Simulation summary

We ran DFT (r2SCAN) on the (11-20) facet of MoNaO₂ in R-3m, no. 166 (slab thickness = 4.2 Å) and found that its work function is 2.25 eV.
We ran PBE+D3(BJ) on the (001) facet of clinocervantite (antimony tetroxide) (slab thickness = 3.9 Å) and found that its work function is 6.03 eV.
When the (010) facet of SnBa₂ in Pnma, no. 62 (slab thickness = 5.5 Å) is calculated with DFT (PBEsol), the work function is 2.11 eV.
When a (110) film of InMg (~9 Å thick ({100} of the parent cubic lattice), outermost In replaced by Cd) is calculated with DFT (PBEsol), the work function is 3.96 eV.
When a (110) film of iron monoaluminide (FeAl) (~8 Å thick, outermost Al replaced by Co) is calculated with DFT (PBEsol), the work function is 5.01 eV.
When the (11-20) facet of niobium phosphide (NbP) in P-6m2, no. 187 (slab thickness = 8.2 Å) is calculated with DFT (PBEsol), the work function is 4.10 eV.
We ran optB88-vdW on a sheet of vanadium(III) bromide (VBr₃) in R-3, no. 148 (2-layer) and found that its work function is 5.65 eV.
We ran DFT (LDA) on the (111) facet of L12 Ag₃Mg (slab thickness = 9.4 Å) (remark: doubtful) and found that its work function is 4.66 eV.